HgMoO4 (space group C2/c), neutral Mo on the Hg site, supercell of 24 atoms by r2SCAN (remark: doubtful: the moment doesn't fit the electron count, so bands are partly filled on this k-mesh) -> net spin moment of the cell 2.634 μB, largest spin moment on one atom 2.265 μB
CaAl2SiO6 (space group Cc), substitutional Zn on the Al site (4-fold site), 1 out of 8 by r2SCAN+D3(BJ) -> net spin moment of the cell 1 μB, largest spin moment on one atom 0.607 μB
BaInTaO5 (space group C2/c), neutral In-on-Ta antisite, 32-atom cell by MS0 -> net spin moment of the cell 2 μB, largest spin moment on one atom 0.593 μB
Rb2CaThSe4 (space group P2/m), substitutional Gd on the Th site, 1 out of 4 by mBEEF (remark: doubtful) -> net spin moment of the cell 6.299 μB, largest spin moment on one atom 6.845 μB
Fr2AsP2 (space group Fmmm), neutral missing Fr atom (8-fold site), supercell of 30 atoms by r2SCAN -> net spin moment of the cell 1 μB, largest spin moment on one atom 0.056 μB
Cs2UBr6 (space group Fm-3m), substitutional Ta on the U site, 1 out of 4 by PBEsol+U -> net spin moment of the cell 7 μB, largest spin moment on one atom 1.933 μB
Ge4Si7C (space group R3), neutral Si vacancy (site 3 of 5), 24-atom cell by r2SCAN (remark: doubtful: the moment doesn't fit the electron count, so bands are partly filled on this k-mesh) -> net spin moment of the cell 0.703 μB, largest spin moment on one atom 0.222 μB
ilmenite-type CaSnO3, substitutional Ga on the Sn site, x_Ga = 12.5% by r2SCAN -> net spin moment of the cell 1 μB, largest spin moment on one atom 0.121 μB
HfSnO4 (space group I-4m2), neutral Hf vacancy, 30-atom cell by LDA -> net spin moment of the cell 4 μB, largest spin moment on one atom 0.410 μB
Na3Tl2Br5 (space group C2/m), neutral missing Br atom (6-fold site), supercell of 30 atoms by r2SCAN -> net spin moment of the cell 1 μB, largest spin moment on one atom 0.132 μB
cubic BaSnO3 (space group Pm-3m), Ag substituting for Sn, 1 in 7 by optB88-vdW (remark: doubtful) -> net spin moment of the cell 0.006 μB, largest spin moment on one atom 0.002 μB
Mg2AgAlS4 (space group I-42m), Cu substituting for Mg, 1 in 10 by PBEsol -> net spin moment of the cell 1 μB, largest spin moment on one atom 0.285 μB
orthorhombic CaCl2 (space group Pnnm), Y substituting for Ca, 1 in 8 by PBEsol -> net spin moment of the cell 1 μB, largest spin moment on one atom 0.362 μB
ZrO2 (space group P42/nmc), W substituting for Zr, 1 in 8 by r2SCAN -> net spin moment of the cell 2 μB, largest spin moment on one atom 1.540 μB
In4Ga3N7 (space group R3m), neutral missing N atom (site 5 of 7), supercell of 42 atoms by r2SCAN (remark: doubtful: the moment doesn't fit the electron count, so bands are partly filled on this k-mesh) -> net spin moment of the cell 0.750 μB, largest spin moment on one atom 0.049 μB
Sc3In2GaN6 (space group P-3m1), neutral missing Sc atom (site 2 of 2), supercell of 36 atoms by r2SCAN (remark: doubtful: the moment doesn't fit the electron count, so bands are partly filled on this k-mesh) -> net spin moment of the cell 1.904 μB, largest spin moment on one atom 0.193 μB